First-principles data

crystal	case	functional	result
transition state of the gas-phase protolysis RuCp2 + HCl → RuCpCl + CpH	on the singlet potential energy surface	ωB97X-D3(BJ)	Ru···C separation in the bond undergoing cleavage 2.19 Å; bond order (Mayer) of the Ru–C bond undergoing cleavage 2.13; H···Cl separation in the bond undergoing cleavage 2.02 Å; bond order (Mayer) of the H–Cl bond undergoing cleavage 0.20; distance between the Ru and Cl atoms of the bond being made 3.23 Å; Mayer bond order of the forming Ru-Cl bond 0.23
reactant complex of the gas-phase reaction Ru(C2H5)Cp(CO)2 + Si(OH)4 → Ru(OSi(OH)3)(C2H5)(CO)2 + CpH	singlet; second reactant: a molecular model of a silanol, in a model with no Si-H; surface modeled: silica	ωB97X-D3(BJ)	scissile Ru–C bond distance 2.23 Å; Mayer bond order for the ruthenium–carbon bond that undergoes cleavage in the reaction 1.92; scissile H–O bond distance 0.97 Å; Mayer bond order for the hydrogen–oxygen bond that undergoes cleavage in the reaction 0.90; Ru-O internuclear distance for the bond formed in going from reactants to products 3.58 Å; Mayer bond order (MBO) of the Ru–O bond created during the reaction 0.00
product complex of the gas-phase protolysis Ru(EtCp)(dmpd) + N2H4 → Ru(NH2NH)(EtCp) + Hdmpd	singlet; Hdmpd: 2,4-dimethyl-1,3-pentadiene, dmpd: 2,4-dimethylpentadienyl	ωB97X-D3(BJ)	scissile Ru–C bond distance 2.14 Å; Mayer bond order for the ruthenium–carbon bond that undergoes cleavage in the reaction 1.32; scissile H–N bond distance 2.89 Å; Mayer bond order for the hydrogen–nitrogen bond that undergoes cleavage in the reaction 0.00; Ru-N internuclear distance for the bond formed in going from reactants to products 2.04 Å; Mayer bond order (MBO) of the Ru–N bond created during the reaction 1.28
product complex of the gas-phase silylation Ru(C2H5)Cp(CO)2 + SiH4 → Ru(C2H5)(SiH3)(CO)2 + CpH	spin singlet	ωB97X-D3(BJ)	scissile Ru–C bond distance 2.17 Å; Mayer bond order for the ruthenium–carbon bond that undergoes cleavage in the reaction 2.00; scissile H–Si bond distance 5.40 Å; Mayer bond order for the hydrogen–silicon bond that undergoes cleavage in the reaction 0.00; Ru-Si internuclear distance for the bond formed in going from reactants to products 2.40 Å; Mayer bond order (MBO) of the Ru–Si bond created during the reaction 0.74